crystal & case & method & remark & result \\
\hline
NH$_2$/NH-terminated β-Si$_3$N$_4$(0001) (6.0 and 6.0 nm⁻², respectively) & reaction N-H* + SiH2Cl2 → N-SiHCl2* + H2 (first ligand exchange), 1.50 nm² surface cell & r2SCAN+rVV10 & other bonds change too & product bond length r(Si–N) for the newly formed bond 1.67 angstrom; product bond length r(H–N) for the newly formed bond 1.03 angstrom \\
amorphous SiO$_2$ surface with a coverage of 4.1 OH/nm² & etch step (*O)3SiF + NH3(g) → (*O)2SiF(NH2) + *OH (NH3 breaking the Si-O back bond), fourfold-coordinated Si, initially 1.58 Å from F and 1.60/1.61/1.63 Å from its O neighbors, 1.61 Å bond dissociates, 1.45 nm² simulation cell & r2SCAN+rVV10 & one patch of a glass that a learned potential made; one site of one small amorphous model; the reference surface relaxed to a lower form; the surface is metastable, as it has a lower form & r(Si–N) (newly formed bond, product) 1.72 angstrom; r(O–H) (newly formed bond, product) 1.01 angstrom \\